{"compound": "ordered Ba0.5Sr0.5Au2AgZn2", "space_group": "C2/m", "method": "HISS", "calculated bandgap [eV]": 0.00}
{"compound": "MgZrN2", "space_group": "I4_1/amd", "system": "biaxial ε_∥ = -1%, (001) plane", "method": "HSE", "calculated bandgap [eV]": 1.65}
{"compound": "BAl2As2Sb", "space_group": "Pm", "method": "B1WC", "calculated bandgap [eV]": 1.66}
{"compound": "Hf2OSe", "space_group": "P6_3/mmc", "method": "HSE12s+SOC", "calculated bandgap [eV]": 0.00}